Computed values

gas-phase reaction LaCp2Ph → LaCp2 + Ph by PBE0-D3(BJ) -> La-C bond length to the leaving ligand in the reactant 2.447 Å, total Mayer-Wiberg bond order to the leaving ligand 0.77, relaxed bond stiffness (inverse compliance) of the bond being cleaved 136 N/m, q_Bader(leaving ligand) in the reactant -0.63 e, ΔE_elec for dissociation into unrelaxed fragments 340 kJ mol⁻¹